Simulation summary

Formula; Space group; Case; Method; Remark; ⁶⁹Ga quadrupolar coupling constant CQ [MHz]; net unpaired spin inside the atomic Voronoi polyhedron [electrons]
hexagonal gallium nitride; -; As_N–As_N pair, charge +1, spin 1/2, about Cs symmetry, nucleus: Ga with 3 N at 1.92 to 1.93 Å and 1 As at 2.29 Å, 2.29 Å from the atom with the most spin, mean of 2 alike; r2SCAN on HSE06 geometries; -; 17.6; 0.000
beta-gallium(III) oxide; C2/m; Sr_Ga, charge 0, spin 1/2, on the Ga site with 6 O at a mean 2.00 Å, about C1 symmetry, nucleus: Ga with 6 O at 1.93 to 2.08 Å, 3.25 Å from the atom with the most spin; r2SCAN on HSE06 geometries; a lower, rearranged state exists; 9.10; -0.003